- AuRbF6 in R-3m, No. 166: HSE06 (remark: doubtful: two programs disagree under PBEsol) calculated band gap 4.53 eV
- Pt3SnSe8 in C2/m, No. 12, applied [010]–[100] shear of +3.38%: r2SCAN+D3(BJ) calculated band gap 0.31 eV
- CdMgSTe in I-4m2: v2-sregTM calculated band gap 0.00 eV
- C7H9NO2S in P1, No. 1: HSE06+D3(BJ) calculated band gap 5.11 eV
- Mg7S3Te4 in R3m, No. 160: HSE06 calculated band gap 2.32 eV
- Zr3HfSe12 in Cm, No. 8, uniaxial strain ∥ [010]: +1.5%: r2SCANh calculated band gap 1.32 eV
- Al3Co2W3 in P-62m, No. 189, fixed Ti3Co2Al3 cell: LDA calculated band gap 0.00 eV
- WSi in P4/nmm, No. 129: HSE03 calculated band gap 0.00 eV
- CoAuS2 in P2/c, No. 13: optB88-vdW calculated band gap 0.00 eV
- CuLi7 in Cmmm, No. 65, fixed Ag7Cu cell: r2SCAN-L calculated band gap 0.00 eV
- CuKRb2Cs2Sb2 in R-3m, No. 166, (10-10) biaxial strain, ε∥ = +2%, ε⊥ = 0: GW (G0W0 from r2SCAN) calculated band gap 1.43 eV
- RbCd4P2Bi in R-3m, No. 166: r2SCAN calculated band gap 0.00 eV
- V6CrFe in Cmmm, at 5 GPa: PBEsol calculated band gap 0.00 eV
- Mg4HgTe5 in R-3m: HSE06 calculated band gap 0.00 eV
- Mg2Sr3P4 in C2/m, No. 12, (100) biaxial strain, ε∥ = +2%, ε⊥ = 0: r2SCAN0 (remark: doubtful) calculated band gap 1.39 eV
- carbon dioxide in Pbcn, No. 60, pressurized to 0.5 GPa: LDA calculated band gap 6.39 eV